| Compound | Space group | Case | Functional | Remark | Result |
|---|---|---|---|---|---|
| TaC | Fm-3m | free-standing 1.93 nm thick (111) film, 15 atomic layers, both faces Ta-terminated, 300 K, current along [1-21] | PBEsol + non-self-consistent spin-orbit coupling on rescaled r2SCAN geometries | not checked against measurements | ballistic conductance per width 13.0 G₀/nm; ballistic conductance per cross-sectional area 0.522 ×10¹⁵ S/m²; ratio to the bulk's ballistic conductance per area 0.470; ratio to the bulk's conductivity (at the same constant relaxation time) 0.257 |
| Al$_{3}$Zr | I4/mmm, no. 139 | free-standing 0.71 nm thick (110) film, D023 structure, 5 atomic layers, both faces Al-terminated, 300 K, current along [1-10] | PBEsol + non-self-consistent spin-orbit coupling on rescaled r2SCAN geometries | not checked against measurements | ballistic conductance per width 3.88 G₀/nm; ballistic conductance per cross-sectional area 0.426 ×10¹⁵ S/m²; ratio to the bulk's ballistic conductance per area 0.981; ratio to the bulk's conductivity (at the same constant relaxation time) 0.498 |
| TaN | Fm$\bar{3}$m, no. 225 | free-standing 0.64 nm thick (111) film, 5 atomic layers, both faces Ta-terminated, 300 K, current along [1-21] | PBEsol + non-self-consistent spin-orbit coupling on rescaled r2SCAN geometries | not checked against measurements | ballistic conductance per width 5.49 G₀/nm; ballistic conductance per cross-sectional area 0.674 ×10¹⁵ S/m²; ratio to the bulk's ballistic conductance per area 0.425; ratio to the bulk's conductivity (at the same constant relaxation time) 0.188 |
| PdSi | Pnma, no. 62 | free-standing 0.17 nm thick (010) film, 1 atomic layer, 300 K, current along [100] | PBEsol + non-self-consistent spin-orbit coupling on rescaled r2SCAN geometries | not checked against measurements; as cut, the layer is separate chains rather than a bonded sheet; partly reconstructed from the ideal cut | ballistic conductance per width 2.33 G₀/nm; ballistic conductance per cross-sectional area 1.05 ×10¹⁵ S/m²; ratio to the bulk's ballistic conductance per area 1.75; ratio to the bulk's conductivity (at the same constant relaxation time) 0.793 |
| W$_{2}$N | I4$_{1}$/amd, no. 141 | free-standing 0.79 nm thick (001) film, 12 atomic layers, both faces W-terminated and cut 0.14 Å above the next N layer, 300 K, current along the more conductive in-plane <100> axis | PBEsol on rescaled r2SCAN geometries | not checked against measurements | ballistic conductance per width (Fermi level shifted by -0.2 eV) 8.31 G₀/nm; ballistic conductance per width (Fermi level shifted by -0.1 eV) 8.53 G₀/nm; ballistic conductance per width (Fermi level shifted by +0.1 eV) 7.76 G₀/nm; ballistic conductance per width (Fermi level shifted by +0.2 eV) 7.67 G₀/nm |
| Nb | Im$\bar{3}$m, no. 229 | free-standing 1.17 nm thick (110) film, 5 atomic layers, with 6.4 H atoms/nm² adsorbed in an ordered layer on the top face, 300 K, current along [1-1-1] | r2SCAN | not checked against measurements | ballistic conductance per width (Fermi level shifted by -0.2 eV) 19.8 G₀/nm; ballistic conductance per width (Fermi level shifted by -0.1 eV) 18.3 G₀/nm; ballistic conductance per width (Fermi level shifted by +0.1 eV) 16.5 G₀/nm; ballistic conductance per width (Fermi level shifted by +0.2 eV) 16.0 G₀/nm |
| TiSi2 | Fddd | free-standing 3.1 nm thick (111) film, with a the shortest axis and c the longest, 50 atomic layers, both faces Si-terminated and cut 0.28 Å above the next Si layer, 300 K, current along [1-10] | r2SCAN | not checked against measurements; partly reconstructed from the ideal cut | ballistic conductance per width 18.1 G₀/nm; ballistic conductance per cross-sectional area 0.452 ×10¹⁵ S/m²; ratio to the bulk's ballistic conductance per area 0.727; ratio to the bulk's conductivity (at the same constant relaxation time) 0.445 |
| NbAs | I4$_{1}$md, no. 109 | free-standing 4.12 nm thick (001) film, 28 atomic layers, unlike faces with the top one Nb-terminated, 300 K, current along the more conductive in-plane <100> axis | PBEsol on rescaled r2SCAN geometries | not checked against measurements | ballistic conductance per width (Fermi level shifted by -0.2 eV) 16.4 G₀/nm; ballistic conductance per width (Fermi level shifted by -0.1 eV) 13.7 G₀/nm; ballistic conductance per width (Fermi level shifted by +0.1 eV) 7.63 G₀/nm; ballistic conductance per width (Fermi level shifted by +0.2 eV) 9.11 G₀/nm |
| Ni | Fm$\bar{3}$m, no. 225 | free-standing 1.4 nm thick (111) film, 7 atomic layers, 300 K, current along [1-21] | PBEsol | not checked against measurements | ballistic conductance per width (Fermi level shifted by -0.2 eV) 27.5 G₀/nm; ballistic conductance per width (Fermi level shifted by -0.1 eV) 27.6 G₀/nm; ballistic conductance per width (Fermi level shifted by +0.1 eV) 29.0 G₀/nm; ballistic conductance per width (Fermi level shifted by +0.2 eV) 26.8 G₀/nm |
| TaSi$_{2}$ | P6$_{2}$22, no. 180 | free-standing 1.75 nm thick (0001) film, 8 atomic layers, 300 K, current along [10-10] | r2SCAN | not checked against measurements | ballistic conductance per width (Fermi level shifted by -0.2 eV) 8.67 G₀/nm; ballistic conductance per width (Fermi level shifted by -0.1 eV) 9.71 G₀/nm; ballistic conductance per width (Fermi level shifted by +0.1 eV) 9.67 G₀/nm; ballistic conductance per width (Fermi level shifted by +0.2 eV) 9.90 G₀/nm |
| Ta2Si | I4/mcm | free-standing 0.78 nm thick (101) film, 12 atomic layers, both faces Ta-terminated and cut 0.34 Å above the next Si layer, 300 K, current along [1-1-1] | PBEsol + non-self-consistent spin-orbit coupling on rescaled r2SCAN geometries | not checked against measurements | ballistic conductance per width 3.26 G₀/nm; ballistic conductance per cross-sectional area 0.325 ×10¹⁵ S/m²; ratio to the bulk's ballistic conductance per area 1.10; ratio to the bulk's conductivity (at the same constant relaxation time) 0.539 |
| CoSi | P213 | free-standing 1.75 nm thick (100) film, 32 atomic layers, both faces Co/Si-terminated and cut 0.87 Å above the next Co/Si layer, with 5.2 H atoms/nm² adsorbed in an ordered layer on the top face, 300 K, current along the more conductive in-plane <100> axis | PBEsol on rescaled r2SCAN geometries | not checked against measurements; functionals differ widely on its moments | ballistic conductance per width 4.97 G₀/nm; ballistic conductance per cross-sectional area 0.219 ×10¹⁵ S/m²; ratio to the bulk's ballistic conductance per area 2.90; ratio to the bulk's conductivity (at the same constant relaxation time) 2.34; share of the ballistic conductance in the majority spin channel 48 %; ratio to the clean film's ballistic conductance (along the same crystal direction) 0.873 |
| HfSi$_{2}$ | Cmcm, no. 63 | free-standing 0.97 nm thick (010) film, 6 atomic layers, both faces Si-terminated and cut 2.10 Å above the next Hf layer, 300 K, current along [100] | PBEsol on rescaled r2SCAN geometries | not checked against measurements | ballistic conductance per width 10.8 G₀/nm; ballistic conductance per cross-sectional area 0.869 ×10¹⁵ S/m²; ratio to the bulk's ballistic conductance per area 2.32; ratio to the bulk's conductivity (at the same constant relaxation time) 1.63 |
| Cu$_{3}$Al | Pmmn, no. 59 | free-standing 1.26 nm thick (100) film, with the a axis shorter than b, 6 atomic layers, 300 K, current along [010] | RPBE on rescaled r2SCAN geometries | not checked against measurements | ballistic conductance per width 14.2 G₀/nm; ballistic conductance per cross-sectional area 0.857 ×10¹⁵ S/m²; ratio to the bulk's ballistic conductance per area 0.899; ratio to the bulk's conductivity (at the same constant relaxation time) 0.751 |
| Re | P63/mmc | free-standing 0.67 nm thick (0001) film, 3 atomic layers, 300 K, current along [11-20] | r2SCAN | not checked against measurements | ballistic conductance per width 15.4 G₀/nm; ballistic conductance per cross-sectional area 1.78 ×10¹⁵ S/m²; ratio to the bulk's ballistic conductance per area 1.60; ratio to the bulk's conductivity (at the same constant relaxation time) 1.61 |
| Os2Al3 | I4/mmm | free-standing 1.88 nm thick (101) film, 31 atomic layers, both faces Al-terminated and cut 0.59 Å above the next Al layer, 300 K, current along [1-1-1] | RPBE on rescaled r2SCAN geometries | not checked against measurements; functionals differ widely on its moments | ballistic conductance per width (Fermi level shifted by -0.2 eV) 6.39 G₀/nm; ballistic conductance per width (Fermi level shifted by -0.1 eV) 6.01 G₀/nm; ballistic conductance per width (Fermi level shifted by +0.1 eV) 4.86 G₀/nm; ballistic conductance per width (Fermi level shifted by +0.2 eV) 4.47 G₀/nm |